Simulation summary

According to r2SCAN meta-GGA, Br1 I1 Pd1 (I-4, #82) has a shear elastic modulus of 7 GPa and a Young's modulus of 19 GPa. At the r2SCAN meta-GGA level, Cd1 In1 Li1 Te4 Zn1 (I-4, #82) shows a shear elastic modulus of 15 GPa and a Young's modulus of 40 GPa. According to r2SCAN meta-GGA, As4 Co4 K3 (I-43m, #217) has a shear elastic modulus of 41 GPa and a Young's modulus of 96 GPa. At the r²SCAN+U level, Co2 Ni1 O6 Sr1 (Cmcm, #63) shows a shear elastic modulus of 65 GPa and a Young's modulus of 166 GPa. At the r2SCAN meta-GGA level, Ba1 F6 Te1 (Cm, #8) shows a shear elastic modulus of 16 GPa and a Young's modulus of 42 GPa. According to r²SCAN+rVV10, defect chalcopyrite mercury indium selenide has a shear elastic modulus of 16 GPa and a Young's modulus of 41 GPa. At the r2SCAN meta-GGA level, La4O5Te (P-3m1) shows a shear elastic modulus of 42.1 GPa and a Young's modulus of 111 GPa. At the r2SCAN meta-GGA level, Be1 Ca1 Ge1 (P-6m2, #187) shows a shear elastic modulus of 51 GPa and a Young's modulus of 120 GPa. At the r2SCAN meta-GGA level, D019 WIr3 (P6_3/mmc, #194) shows a shear elastic modulus of 211 GPa and a Young's modulus of 534 GPa. According to DFT (PBEsol), NiAs-type magnesium telluride has a shear elastic modulus of 23 GPa and a Young's modulus of 61 GPa. At the r²SCAN+rVV10 level, Na2WO4 (sodium tungstate) (Fd-3m, #227) shows a shear elastic modulus of 36 GPa and a Young's modulus of 91 GPa. At the r²SCAN+rVV10 level, Sc2Ge2O7 (scandium pyrogermanate) (P4_32_12, #96) shows a shear elastic modulus of 75 GPa and a Young's modulus of 196 GPa. At the r2SCAN meta-GGA level, Al4 C8 Hf5 Na1 (R-3m, #166) shows a shear elastic modulus of 125 GPa and a Young's modulus of 299 GPa. According to r2SCAN meta-GGA, rhombohedral KNbO3 (R3m) has a shear elastic modulus of 40 GPa and a Young's modulus of 109 GPa. According to r²SCAN+U, Cu2 O5 Zn3 (I-4m2, #119) has a shear elastic modulus of 28 GPa and a Young's modulus of 80 GPa. According to r²SCAN+U, Cu2Zn3(AsO4)3 (C2/c) has a shear elastic modulus of 39 GPa and a Young's modulus of 106 GPa. According to r²SCAN+rVV10, Bi2InO6 (P42/mnm) has a shear elastic modulus of 58 GPa and a Young's modulus of 156 GPa. According to r²SCAN+U, CuMnO2 (C2/m) has a shear elastic modulus of 45 GPa and a Young's modulus of 122 GPa. According to r2SCAN meta-GGA, Pd1 Tl1 (P6_3/mmc, #194) has a shear elastic modulus of 14 GPa and a Young's modulus of 40 GPa. At the r2SCAN meta-GGA level, Ge2 O12 Y5 (C2/m, #12) shows a shear elastic modulus of 75 GPa and a Young's modulus of 196 GPa. According to r²SCAN+rVV10, As2 Te2 W1 (R3m, #160) has a shear elastic modulus of 21 GPa and a Young's modulus of 52 GPa. At the r²SCAN+rVV10 level, Ba1 O7 P2 Pd1 (C2/c, #15) shows a shear elastic modulus of 19 GPa and a Young's modulus of 48 GPa. According to r2SCAN meta-GGA, Mo4 Si3 Tc1 (I4/mcm, #140) has a shear elastic modulus of 121 GPa and a Young's modulus of 314 GPa. At the r2SCAN meta-GGA level, Ag4 Mg1 Ni1 Sr6 (Amm2, #38) shows a shear elastic modulus of 13 GPa and a Young's modulus of 35 GPa. At the r²SCAN+rVV10 level, Cu1 Lu1 (Pm-3m, #221) shows a shear elastic modulus of 47 GPa and a Young's modulus of 120 GPa. According to r²SCAN+rVV10, Hf1 Se1 Te1 (P6_3mc, #186) has a shear elastic modulus of 17 GPa and a Young's modulus of 43 GPa. According to r2SCAN meta-GGA, Ca3 Ge1 Te4 (R-3m, #166) has a shear elastic modulus of 28 GPa and a Young's modulus of 69 GPa. According to r2SCAN meta-GGA, Cd2 In1 Pd2 Pt1 (Pmc2_1, #26) has a shear elastic modulus of 24 GPa and a Young's modulus of 68 GPa. According to r2SCAN meta-GGA, Ca1 Cu2 O2 (I4_1/amd, #141) has a shear elastic modulus of 31 GPa and a Young's modulus of 83 GPa. At the DFT (PBEsol) level, Ca4RuSi (P4/nmm) shows a shear elastic modulus of 20 GPa and a Young's modulus of 48 GPa. According to r²SCAN+rVV10, Nb1 Te7 Zr2 (I4/mmm, #139) has a shear elastic modulus of 60 GPa and a Young's modulus of 147 GPa. At the r2SCAN meta-GGA level, HfSnO4 (Pmmm) shows a shear elastic modulus of 103 GPa and a Young's modulus of 267 GPa.